1. Ti<sub>2</sub>SeS<sub>2</sub> [P2<sub>1</sub>]: r²SCAN+rVV10 (remark: the magnetic order is undecided) magnetic moment 0.00 μB per atom
2. La<sub>2</sub>Mo<sub>2</sub>O<sub>7</sub> [Fd-3m], double counting: following, bands: r2scan, kelvin: 600: r²SCAN+DMFT at 600 K, paramagnetic PM-state E<sub>gap</sub> (DMFT) 0.0 eV, largest screened local moment along one axis from paramagnetic DMFT 1.72 μ_B, maximum instantaneous local moment along a single axis (DMFT) 2.16 μ_B
3. MgSc2NbO5N [P1]: r2SCAN cohesive energy of the solid 6.58 eV/atom
4. Zn<sub>2</sub>ZrS<sub>4</sub> [Cm]: r²SCAN+rVV10 volume 20.5 Å³/atom
5. Fe<sub>2</sub>GaCrO<sub>6</sub> [Cm]: r²SCAN+U crystallographic density D<sub>x</sub> 5.03 g/cm3, energy above the lowest-energy combination of other phases 31 meV atom⁻¹
6. VMn<sub>2</sub>C [Pnma], (011) face: r2SCAN surface energy σ 2.69 J/m²
7. Mn<sub>3</sub>SiBi<sub>2</sub> [P-6m2]: r²SCAN+rVV10 maximum on-site magnetic moment 3.50 μ_B, saturation magnetization 0.00 T, abs(P(E<sub>F</sub>)) 0.00 %, min(E<sub>non</sub>-FM) − E<sub>FM</sub> -76 meV per magnetic atom
8. Lu2ZrO5 [P21/c]: r2SCAN volume 12.9 Å³/atom
9. Cr2Si [P42/mmc]: r2SCAN maximum on-site magnetic moment 1.44 μ_B, saturation magnetization 0.00 T, abs(P(E<sub>F</sub>)) 0.00 %, min(E<sub>non</sub>-FM) − E<sub>FM</sub> -22 meV per magnetic atom
10. Ru<sub>2</sub>P [Fm-3m], (211) face: r2SCAN surface energy σ 1.98 J/m²
11. Ag<sub>3</sub>ScO<sub>3</sub> [P-1]: r2SCAN (remark: the magnetic order is undecided) maximum on-site magnetic moment 0.10 μ_B, saturation magnetization 0.01 T, abs(P(E<sub>F</sub>)) 1 %, min(E<sub>non</sub>-FM) − E<sub>FM</sub> 2 meV per magnetic atom
12. Sr<sub>3</sub>BiO<sub>5</sub> [P2<sub>1</sub>/c]: r2SCAN magnetic moment 0.00 μB per atom
13. SrMnWO<sub>6</sub> [P312]: r²SCAN+U volume 13.3 Å³/atom
14. Y3In2 [P4/mbm]: r2SCAN magnetic moment 0.00 μB per atom
15. TbTm<sub>4</sub>OsTe<sub>4</sub> [Cm]: r²SCAN+rVV10 (remark: 4f moments left out; the magnetic order is undecided) magnetic moment 0.08 μB per atom
16. Sr<sub>4</sub>PbTe<sub>5</sub> [I4/m]: r²SCAN+rVV10 crystallographic density D<sub>x</sub> 5.43 g/cm3, energy above the lowest-energy combination of other phases 9 meV atom⁻¹, cohesive energy of the solid 4.06 eV/atom